Computed values

gaseous Si(OH)(OtBu) (name: (tert-butoxo)(hydroxo)silicon) was studied in ωB97M-V without VV10//ωB97X-D3(BJ) (remark: not checked against measurements), where its mean static electronic polarisability equals 13.1 Å³.
a single Ru adatom on TiN(111), with a full layer of F in the places of the next N was studied in rev-vdW-DF2 (remark: the same calculation in r2SCAN+rVV10 missed its lab check on metal adatoms; an idealized termination), where its ΔE_ads from the free atom (negative = exothermic) equals -3.014 eV.
the reaction Ru(acac)(CO)2* → Ru(CO)2* + acac* on Ru(0001) (acac: acetylacetonate) was studied in harmonic transition-state theory on r2SCAN+rVV10//rev-vdW-DF2 (remark: the same calculation in rev-vdW-DF2 missed its lab check on barriers), where its 200 °C forward rate constant, log10(k/s⁻¹) equals 5.8, its 300 °C forward rate constant, log10(k/s⁻¹) equals 7.3, its 400 °C forward rate constant, log10(k/s⁻¹) equals 8.4 and its base-10 logarithm of the per-site reverse rate constant in s⁻¹ at 300 °C and unit coverages equals 7.7.
Within TASK on r2SCAN geometries, Si:Sn (Fd-3m, [Sn] = 7.7×10²⁰ cm⁻³, 1.56% of Si sites) (periodically repeated neutral dopants, lattice constants fixed at the undoped r2SCAN values, no SOC) (remark: the same calculation in HSE06 missed its lab check) is found to have a calculated energy gap change due to doping, between the band edges of host character of -0.042 eV.
An In atom (neighbours O at 2.13, 2.14, 2.17, 2.27 and 2.34 Å; H at 1.85 Å; nearest metal In at 3.15 Å; 1.84 Å from the defect) at interstitial H (charge -1; as H on metal; nearest metals In at 1.8 Å, In at 1.9 Å, Zn at 3.1 Å, In at 3.3 Å and Ga at 3.3 Å) in amorphous In-Ga-Zn-O (In:Ga:Zn = 4:1:1) was studied in r2SCAN ΔSCF (remark: not checked against measurements; a learned potential made the glass; usually not the lowest form at this charge; without the cell's charged background, about 0.2 eV higher per unit of positive charge), where its XPS chemical shift ΔEb of the In 3d level relative to its mean in the defect-free film equals -0.04 eV.
wurtzite GaN with Mg on 25% of the cation sites and Si on 25% of the cation sites (stress-free, one quasi-random Ga24Mg12Si12N48 cell, single domain) was studied in DFT (PBEsol) (remark: not checked against measurements), where its C11 equals 313 GPa, its C12 equals 121 GPa, its C13 equals 96 GPa, its C33 equals 326 GPa and its C44 equals 89 GPa.
Within DFT (r2SCAN), Cu in Fm-3m (in biaxial tension in (110), equal strains in the plane, free along its normal) is found to have a lowest normal-mode frequency of a small supercell at biaxial strain ε = 6% (centre-of-mass translations omitted, negative for an unstable mode) of 2.48 THz.
Within rev-vdW-DF2, the band of the twist of SiH2 bonded to Ge and Si (one mode per cell) at the reacting site before the step SiH2* → SiH* + H* (bridging neighbouring atoms of two dimers in one row (Si and Ge)) on (2×1)-reconstructed Si(001) with all other surface sites left bare (simulation cell of 2.4 nm²) is found to have a harmonic vibrational frequency of 556 cm^-1.
the reaction NbCl5* + SiI3* → NbCl4* + SiClI3* on Si-terminated NbSi2(10-12) was studied in harmonic transition-state theory on RPBE//rev-vdW-DF2 (remark: a lower path, on which other bonds change too, may exist; further bonds break past the saddle), where its base-10 logarithm of the per-site forward rate constant in s⁻¹ at 200 °C and unit coverages equals -1.8, its base-10 logarithm of the per-site forward rate constant in s⁻¹ at 300 °C and unit coverages equals 0.6, its base-10 logarithm of the per-site forward rate constant in s⁻¹ at 400 °C and unit coverages equals 2.4 and its base-10 logarithm of the per-site reverse rate constant in s⁻¹ at 300 °C and unit coverages equals 4.1.
Within LC-ωPBE-D3(BJ)/SMD//B3LYP-D4, the hydrolysis in liquid water of the Si–C linkage of a Si(OSiH₃)₂(OH)-CH₃ cluster representing a low-dielectric-constant organosilicate (associative reaction in pure water with 3 more waters included explicitly) (remark: this method missed its lab check) is found to have a ΔG‡ at 25 °C (maximum rise in G from the reactants or any prior minimum) of 205.6 kJ/mol and a log10 of the per-bond transition state theory rate in s⁻¹ at 25 °C in pure H2O of -23.2.
the gas-phase dissociative electron attachment e⁻ + Nb(O)Me3 → NbMe3⁻ + O was studied in r2SCAN-D4//ωB97X-D3(BJ) (remark: not checked against measurements), where its thermochemical threshold at 0 K equals 7.42 eV.
Within scalar-relativistic r2SCAN, the isolated neutral V–Os diatomic system (most stable electronic state found) is found to have an E(next) − E(lowest) for the electron configurations found at R = 0.3 Å of 0.92 eV, an E(next) − E(lowest) for the electron configurations found at R = 0.35 Å of 0.84 eV, an E(next) − E(lowest) for the electron configurations found at R = 0.4 Å of 0.61 eV, an E(next) − E(lowest) for the electron configurations found at R = 0.45 Å of 0.08 eV, an E(next) − E(lowest) for the electron configurations found at R = 0.5 Å of 0.02 eV and an E(next) − E(lowest) for the electron configurations found at R = 0.6 Å of 0.74 eV.
Within CCSD(T)//PBE0-D3(BJ), the gas-phase reaction MnCp(CO)2(PMe3) → MnCp(CO)(PMe3) + CO is found to have a bond strength as the dissociation enthalpy at T = 298 K of 226.0 kJ/mol.
Within rev-vdW-DF2, the reaction Ru(Me-amd)(CO)2* → Ru(Me-amd)(CO)* + CO* on Ru/Si-terminated CsCl-type RuSi(110) (Me-amd: N,N'-dimethylacetamidinate) (remark: this method missed its lab check) is found to have an activation barrier relative to the adsorbed reactant of 0.82 eV.
Within LAK + Landauer transport, F_i at the Σ5(310)[001] STGB in L1_2 Al₃Sc (areal solute density 1.89 atoms/nm²) (remark: the same calculation in r2SCAN missed its lab check on pure metals' clean boundaries; may not be converged) is found to have a RA_doped − RA_clean of 0.15 fΩ m², an AR of 1.95 fΩ m², a mean electron reflectivity of 53.0 % and a Landauer G/A of 0.2710 ×10¹⁵ S/m².
Within DFT (r2SCAN), a Ga atom (bonded to 4 O; 2.85 Å from the defect) at interstitial H (charge +1; as a hydroxyl; nearest metals Ga at 2.3 Å, Zn at 2.6 Å, Ga at 2.9 Å, In at 3.1 Å and Ga at 3.2 Å) in amorphous In-Ga-Zn-O (In:Ga:Zn = 2:2:1) (remark: such values missed their lab check; a learned potential made the glass; includes a lasting rearrangement of the glass) is found to have a C_Q(⁷¹Ga) of -18.8 MHz and an EFG asymmetry parameter η of 0.64.
A Se substitutional on O in wurtzite zinc oxide (charge state q = 0) was studied in HSE06 (partly with r2SCAN force constants) + T-matrix (remark: not checked against measurements), where its phonon-scattering resonance frequency f_res equals 2.2 THz.
Within DFT (r2SCAN), an O atom (bonded to 1 In, 2 Ga and 1 Zn; 1.85 Å from the defect) at interstitial H (charge -1; as a hydroxyl; nearest metals Zn at 2.3 Å, Ga at 2.5 Å, In at 2.7 Å, In at 2.7 Å and In at 2.7 Å) in amorphous In-Ga-Zn-O (In:Ga:Zn = 3:2:1) (remark: such values missed their lab check; a learned potential made the glass; it may ionize in a larger cell; metals trap two of the electrons, and in HSE06 such forms are almost never as stable as charge +1; includes a lasting rearrangement of the glass; the sign means little, as η is near 1) is found to have a ¹⁷O quadrupole coupling C_Q (eQV_zz/h) of -2.55 MHz and an EFG asymmetry parameter η of 0.96.
the H-transfer step from adsorbed CNH to the Mo(110) surface, CNH* → CN* + H* was studied in harmonic transition-state theory on rev-vdW-DF2 (remark: this method missed its lab check on barriers), where its 200 °C forward rate constant, log10(k/s⁻¹) equals 4.6, its 300 °C forward rate constant, log10(k/s⁻¹) equals 6.1, its 400 °C forward rate constant, log10(k/s⁻¹) equals 7.2 and its base-10 logarithm of the per-site reverse rate constant in s⁻¹ at 300 °C and unit coverages equals -1.4.
Within DFT (r2SCAN), gallium nitride in P6₃mc (wurtzite-type, stretched along [0001] with transverse and shear stresses relaxed to zero) (remark: this method missed its lab check) is found to have an ideal tensile strength (first maximum of the true stress) of 34.6 GPa and a ratio of theoretical strength to Young's modulus (σth/E) of 0.096.
Within LAK ΔSCF on r2SCAN geometries, an In atom (with a share of the trapped electrons; neighbours O at 2.19, 2.31, 2.32 and 2.33 Å; nearest metal In at 2.95 Å; 4.58 Å from the defect) at interstitial H (charge -1; as a hydroxyl; nearest metals In at 2.5 Å, Zn at 2.6 Å, In at 2.6 Å, Ga at 2.8 Å and Zn at 2.8 Å) in amorphous InGaZnO4 (cooled at 3 K/ps) (remark: not checked against measurements; a learned potential made the glass; it may ionize in a larger cell; metals trap two of the electrons, and in HSE06 such forms are almost never as stable as charge +1; without the cell's charged background, about 0.2 eV higher per unit of positive charge) is found to have a XPS chemical shift ΔEb of the In 3d level relative to its mean in the defect-free film of -0.27 eV.
cleavage of acac* into CH₃C(O)CHC(CH₂)O* and H* on Ni/Si-terminated NiSi(111) (acac: acetylacetonate) was studied in rev-vdW-DF2, where its length of the breaking C-H bond in the transition state equals 1.50 Å, its magnitude of the imaginary vibrational wavenumber at the saddle point, slab kept rigid equals 1039 cm^-1, its q_Bader(ads) at the TS equals -2.67 e and its zero-point energy contribution to the forward activation barrier equals -0.18 eV.
Vacancies created by randomly removing Ta atoms in tantalum carbide in Fm-3m (concentration 6% on the tantalum sublattice, 2.9 per 100 sites overall) was studied in r2SCAN on PBEsol geometries, where its approximate relative contribution of tantalum to the PDOS at EF equals 81 % and its approximate relative contribution of carbon to the PDOS at EF equals 19 %.
H2 adsorbed on a full inhibitor layer of HCOOH (bound by HCOOH + OH* → CHO2* + H2O; 1.4 per nm²) on methylated a-SiO₂ (SiOCH model) with 2.8 Si-CH₃ and 1.4 OH per nm² (supercell area of 1.45 nm²) was studied in transition-state theory on ωB97M-V//r2SCAN+rVV10 (remark: r2SCAN+rVV10 missed its lab check on layers' densities and losses; one patch of a glass that a learned potential made; the slab may have a lower form), where its activation energy for molecular desorption from the Arrhenius equation at 250 °C equals 0.00 eV, its log10(k_des/s⁻¹) for molecular desorption at 150 °C equals 12.0, its log10(k_des/s⁻¹) for molecular desorption at 250 °C equals 12.1, its log10(k_des/s⁻¹) for molecular desorption at 350 °C equals 12.1 and its log10(k_des/s⁻¹) for molecular desorption at 450 °C equals 12.0.